DFT results

Compound  Symmetry  Case  Method  Remark  Isotropic component of the ¹⁷⁷Hf hyperfine tensor [MHz]  ¹⁷⁷Hf dipolar HFC A_dip (A∥ = A_iso + 2A_dip) [MHz]
o-HfO2  Pca21, no. 29  Ta_Hf–H_i pair, charge -3, spin 1/2, about C1 symmetry, nucleus: Hf with 8 O at 2.03 to 2.61 Å, 3.65 Å from the atom with the most spin  DD-PBE0 on HSE06 geometries  hardly checked against measurements for such a metal; the electron may be partly the host's own; the isotropic part lacks core polarization  18.2  0.47